First-principles data

DD-PBE0 on HSE06 geometries predicts that Ag at a substitutional site (Ag$_\text{Si}$) in Si-I (charge -1, spin 1, about C3v symmetry, nucleus: Si with 4 Si at 2.35 to 2.36 Å, 6.02 Å from the atom with the most spin, mean of 3 alike) (remark: the ground state is unsure; the isotropic part lacks core polarization) has an isotropic HFCC of ²⁹Si of -7.35 MHz and a ²⁹Si anisotropic hyperfine parameter b (with A∥ = a + 2b) of -1.40 MHz.